Formula  Space group  Case  Theory  Result
FeNi4Pt4  I4/mmm  -  DFT-PBEsol  density of states within about 0.4 eV of the Fermi level 1.081 states/eV per atom; spin polarisation near the Fermi level -25.34 %; largest spin moment on one atom 2.964 μB; energy of mixing from Fe5Pt4 and Ni5Pt4 in the I4/mmm structure -63.22 meV/atom
delafossite PdCoO₂  -  platinum-for-palladium substitution, 25% Pt  DFT-r2SCAN  density of states within about 0.4 eV of the Fermi level 0.176 states/eV per atom